Compound; Space group; Theory; Result
RaLu2F8; C2/m; DFT-r2SCAN; "nearest neighbours (Lu–F) 2.22 Å; nearest neighbours (Ra–F) 2.80 Å"
YCo4Al; F-43m; DFT-r2SCAN; "nearest neighbours (Co–Co) 2.45 Å; nearest neighbours (Co–Al) 2.88 Å; nearest neighbours (Y–Co) 2.88 Å"
SrIrPdGa2; I-4m2; DFT-r2SCAN; "nearest neighbours (Ir–Ga) 2.49 Å; nearest neighbours (Pd–Ga) 2.49 Å; nearest neighbours (Sr–Ga) 3.32 Å"
Ti2NiGa3; Pmm2; DFT-r2SCAN; "nearest neighbours (Ni–Ga) 2.33 Å; nearest neighbours (Ga–Ga) 2.46 Å; nearest neighbours (Ti–Ga) 2.72 Å; nearest neighbours (Ti–Ni) 2.76 Å"
La2Co2Al; C2/c; DFT-r2SCAN; "nearest neighbours (Co–Co) 2.38 Å; nearest neighbours (Co–Al) 2.60 Å; nearest neighbours (La–Co) 2.90 Å"
Y5AgSe4; C2/m; DFT-r2SCAN; "nearest neighbours (Ag–Y) 2.87 Å; nearest neighbours (Y–Se) 2.88 Å"
Y6Ni2Pt; Immm; DFT-r2SCAN; "nearest neighbours (Ni–Ni) 2.24 Å; nearest neighbours (Y–Ni) 2.71 Å; nearest neighbours (Y–Pt) 2.97 Å"
MnCrTe3; R-3; r2SCAN+rVV10; "nearest neighbours (Cr–Te) 2.73 Å; nearest neighbours (Mn–Te) 2.76 Å"
MgZr2Sn; P4/mmm; DFT-r2SCAN; "nearest neighbours (Mg–Sn) 3.10 Å; nearest neighbours (Zr–Zr) 3.10 Å"
Hf6GaP2; P-62m; DFT-r2SCAN; "nearest neighbours (Hf–Ga) 2.63 Å; nearest neighbours (Hf–P) 2.70 Å"
TlAg2AuF8; P-1; DFT-r2SCAN; "nearest neighbours (Au–F) 1.94 Å; nearest neighbours (Tl–F) 2.11 Å; nearest neighbours (Ag–F) 2.36 Å"
KNbPSe5; C2/m; r2SCAN+rVV10; "nearest neighbours (P–Se) 2.16 Å; nearest neighbours (Nb–Se) 2.47 Å; nearest neighbours (K–Se) 3.31 Å"